Ag2PtCu2Al3 (Cmm2)
functional: PBEsol
Debye temperature from elastic wave velocities: 274.3 K

VTa2NbC4 (P4/mmm)
functional: PBEsol
N(E) within ~0.2 eV of EF: 0.431 states/eV per atom
polycrystalline shear modulus in the Voigt-Reuss-Hill approximation: 223.4 GPa
E_VRH: 546.3 GPa
C11: 625.1 GPa
C12: 249.8 GPa
C13: 117.4 GPa

B27 titanium monosilicide, -0.5% biaxial strain in the (001) plane
functional: PBEsol
frequency of the lowest Γ-point optical mode (negative values denote imaginary frequencies): 170.7 1/cm

Rb2SnZn2Te4 (C2/m)
functional: r2SCAN+SOC
remark: doubtful
electron effective mass m*: 0.37 m_0